| crystal | symmetry | case | method | remark | result | measured |
|---|---|---|---|---|---|---|
| orthorhombic dicobalt carbide | Pnnm | +1.5% shear, axes [001] and [010] | r²SCAN | - | nearest-neighbor distance averaged over all atoms 1.880 angstrom; shortest bond length from C to its first coordination sphere 1.880 angstrom; d<sub>max</sub> from C to its first coordination shell 1.895 angstrom | - |
| trigonal ordered Cs<sub>0.5</sub>Li<sub>1.5</sub>S | P-3m1 | under biaxial strain of +2% in the (0001) plane, other dimensions fixed | r²SCAN | - | nearest-neighbor distance averaged over all atoms 2.513 angstrom; shortest bond length from S to its first coordination sphere 2.231 angstrom; d<sub>max</sub> from S to its first coordination shell 2.231 angstrom | - |
| GaSSbTe<sub>2</sub> | - | sheet | GGA-PBE | - | nearest-neighbor distance averaged over all atoms 2.798 angstrom; vertical height h between the lowest and highest atoms 6.922 angstrom; a-axis length 3.993 angstrom; average distance from the Ga site to its 3 nearest neighbors 2.510 angstrom | - |
| trigonal C<sub>3</sub>Hf<sub>5</sub>N<sub>3</sub>Nb | P3m1 | under biaxial strain of +1% in the (0001) plane, other dimensions fixed | GGA-PBE | - | nearest-neighbor distance averaged over all atoms 2.289 angstrom; shortest bond length from N to its first coordination sphere 2.290 angstrom; d<sub>max</sub> from N to its first coordination shell 2.333 angstrom | - |
| tetragonal Hf<sub>3</sub>O<sub>10</sub>Sr<sub>4</sub> | I4/mmm | with the lattice vectors of Sr<sub>4</sub>Ti<sub>3</sub>O<sub>10</sub> | GGA-PBE | - | nearest-neighbor distance averaged over all atoms 2.115 angstrom; average distance from the Hf site to its 6 nearest neighbors 1.990 angstrom | - |
| 24R-silicon carbide | R3m | under biaxial strain of +1.5% in the (0001) plane, other dimensions fixed | GGA-PBEsol | - | nearest-neighbor distance averaged over all atoms 1.897 angstrom; shortest bond length from Si to its first coordination sphere 1.896 angstrom; d<sub>max</sub> from Si to its first coordination shell 1.911 angstrom | - |
| Ta4WMo3N8 | C2/m | +2.25% biaxial strain in the (010) plane, other dimensions held | r²SCAN | - | nearest-neighbor distance averaged over all atoms 2.227 angstrom; shortest bond length from Mo to its first coordination sphere 2.239 angstrom; d<sub>max</sub> from Mo to its first coordination shell 2.263 angstrom | - |
| orthorhombic BFeNi | Amm2 | under uniaxial strain of +1.5% in the [001] direction, other dimensions fixed | GGA-PBE | - | nearest-neighbor distance averaged over all atoms 2.140 angstrom; shortest bond length from Fe to its first coordination sphere 2.157 angstrom; d<sub>max</sub> from Fe to its first coordination shell 2.716 angstrom | - |
| hexagonal INbP | P-6m2 | under biaxial strain of +1.5% in the (0001) plane, other dimensions fixed | PBE+D3(BJ) | - | nearest-neighbor distance averaged over all atoms 2.660 angstrom; shortest bond length from Nb to its first coordination sphere 2.489 angstrom; d<sub>max</sub> from Nb to its first coordination shell 2.831 angstrom | - |
| gold(I) bromide | - | sheet, under an in-plane biaxial strain of +1% | GGA-PBE | - | nearest-neighbor distance averaged over all atoms 2.483 angstrom; vertical height h between the lowest and highest atoms 3.948 angstrom; shortest bond length from Br to its first coordination sphere 2.483 angstrom; d<sub>max</sub> from Br to its first coordination shell 2.483 angstrom | - |
| monoclinic silicon phosphide | C2/m | with the lattice vectors of GeP | rVV10 | - | nearest-neighbor distance averaged over all atoms 2.336 angstrom; average distance from the Si site to its 4 nearest neighbors 2.359 angstrom | - |
| tetragonal barium manganese arsenide | I4/mmm | under biaxial strain of +1% in the (001) plane, other dimensions fixed | GGA-PBEsol | - | nearest-neighbor distance averaged over all atoms 2.652 angstrom; shortest bond length from Mn to its first coordination sphere 2.461 angstrom; d<sub>max</sub> from Mn to its first coordination shell 2.461 angstrom | - |
| tetragonal Ga<sub>4</sub>NP<sub>3</sub> | P-4m2 | +6.75% shear, axes [100] and [001] | GGA-PBE | - | nearest-neighbor distance averaged over all atoms 2.232 angstrom; shortest bond length from P to its first coordination sphere 2.312 angstrom; d<sub>max</sub> from P to its first coordination shell 2.385 angstrom | - |
| W2S3Se | - | sheet | GGA-PBEsol | - | nearest-neighbor distance averaged over all atoms 2.417 angstrom; vertical height h between the lowest and highest atoms 3.291 angstrom; a-axis length 3.175 angstrom; unit-cell edge length b 5.494 angstrom; average distance from the W site to its 6 nearest neighbors 2.430 angstrom | - |
| diamond-cubic germanium | Fd-3m | - | GGA-PBEsol | - | nearest-neighbor distance averaged over all atoms 2.457 angstrom; a-axis length 5.674 angstrom; average distance from the Ge site to its 4 nearest neighbors 2.457 angstrom | a = 5.66 Å (298 K) |
| monoclinic C<sub>5</sub>Hf<sub>5</sub>O<sub>2</sub> | C2/m | with the lattice vectors of Hf<sub>5</sub>N<sub>5</sub>O<sub>2</sub> | GGA-PBEsol | - | nearest-neighbor distance averaged over all atoms 1.916 angstrom; average distance from the C site to the atoms in its nearest-neighbour shell 2.118 angstrom | - |
| orthorhombic Ge<sub>2</sub>NiPd | Pmn2<sub>1</sub> | +5.4% shear, axes [100] and [001] | GGA-PBEsol | - | nearest-neighbor distance averaged over all atoms 2.394 angstrom; shortest bond length from Pd to its first coordination sphere 2.399 angstrom; d<sub>max</sub> from Pd to its first coordination shell 2.951 angstrom | - |
| tetragonal CoCu<sub>2</sub>Ti | P4mm | under biaxial strain of +1.5% in the (001) plane, other dimensions fixed | GGA-PBEsol | - | nearest-neighbor distance averaged over all atoms 2.475 angstrom; shortest bond length from Cu to its first coordination sphere 2.480 angstrom; d<sub>max</sub> from Cu to its first coordination shell 3.083 angstrom | - |
| orthorhombic N<sub>3</sub>VW<sub>2</sub> | Immm | with the lattice vectors of Nb<sub>2</sub>VN<sub>3</sub> | GGA-PBEsol | - | nearest-neighbor distance averaged over all atoms 2.098 angstrom; average distance from the W site to its 6 nearest neighbors 2.188 angstrom | - |
| trigonal MoS<sub>3</sub>SeTi | P3m1 | with the lattice vectors of WMoS<sub>3</sub>Se | PBE+D3(BJ) | - | nearest-neighbor distance averaged over all atoms 2.416 angstrom; average distance from the Ti site to its 6 nearest neighbors 2.396 angstrom | - |
| monoclinic Si<sub>5</sub>Sn | C2/m | under biaxial strain of +3% in the (100) plane, other dimensions fixed | DFT-LDA | - | nearest-neighbor distance averaged over all atoms 2.407 angstrom; shortest bond length from Si to its first coordination sphere 2.323 angstrom; d<sub>max</sub> from Si to its first coordination shell 2.611 angstrom | - |
| Sb2GaAs3 | Imm2 | on the lattice of In2GaAs3 | GGA-PBEsol | - | nearest-neighbor distance averaged over all atoms 2.531 angstrom; average distance from the Sb site to its 4 nearest neighbors 2.749 angstrom | - |
| fluorite-type lutetium dihydride | Fm-3m | under biaxial strain of -3% in the (001) plane, other dimensions fixed | r²SCAN | - | nearest-neighbor distance averaged over all atoms 2.124 angstrom; shortest bond length from H to its first coordination sphere 2.124 angstrom; d<sub>max</sub> from H to its first coordination shell 2.124 angstrom | - |
| tetragonal ordered InAs<sub>0.5</sub>P<sub>0.5</sub> | P-4m2 | under uniaxial strain of +2% in the [001] direction, other dimensions fixed | GGA-PBE | - | nearest-neighbor distance averaged over all atoms 2.633 angstrom; shortest bond length from P to its first coordination sphere 2.618 angstrom; d<sub>max</sub> from P to its first coordination shell 2.618 angstrom | - |
| orthorhombic hafnium oxide | Pca2<sub>1</sub> | under uniaxial strain of +1% in the [100] direction, other dimensions fixed | GGA-PBE | - | nearest-neighbor distance averaged over all atoms 2.068 angstrom; shortest bond length from Hf to its first coordination sphere 2.040 angstrom; d<sub>max</sub> from Hf to its first coordination shell 2.304 angstrom | - |
| TaFe | Cmmm | - | GGA-PBEsol | doubtful | nearest-neighbor distance averaged over all atoms 2.579 angstrom; lattice parameter c 3.959 angstrom | - |
| orthorhombic CoSiTi | Pnma | +2.4% shear, axes [100] and [010] | GGA-PBEsol | - | nearest-neighbor distance averaged over all atoms 2.357 angstrom; shortest bond length from Co to its first coordination sphere 2.256 angstrom; d<sub>max</sub> from Co to its first coordination shell 2.320 angstrom | - |
| tetragonal GeSiTa | P4/mmm | with the lattice vectors of WGeSi | GGA-PBEsol | - | nearest-neighbor distance averaged over all atoms 2.635 angstrom; average distance from the Ta site to its 10 nearest neighbors 2.664 angstrom | - |
| TaAg3 | Pm-3m | on the lattice of TaIr3 | GGA-PBE | - | nearest-neighbor distance averaged over all atoms 2.775 angstrom; average distance from the Ag site to its 12 nearest neighbors 2.775 angstrom | - |
| cubic AgCl<sub>6</sub>Cs<sub>2</sub>Y | Fm-3m | under biaxial strain of +2% in the (001) plane, other dimensions fixed | GGA-PBEsol | - | nearest-neighbor distance averaged over all atoms 2.858 angstrom; shortest bond length from Cl to its first coordination sphere 2.622 angstrom; d<sub>max</sub> from Cl to its first coordination shell 2.763 angstrom | - |
| MnNi2Ge2 | Cmcm | +5.4% shear strain between [010] and [100] | GGA-PBE | - | nearest-neighbor distance averaged over all atoms 2.395 angstrom; shortest bond length from Ni to its first coordination sphere 2.340 angstrom; d<sub>max</sub> from Ni to its first coordination shell 2.769 angstrom | - |
| orthorhombic HfN<sub>2</sub>Sn | Ima2 | with the lattice vectors of SnGeN<sub>2</sub> | GGA-PBEsol | - | nearest-neighbor distance averaged over all atoms 2.005 angstrom; average distance from the Hf site to its 4 nearest neighbors 1.980 angstrom | - |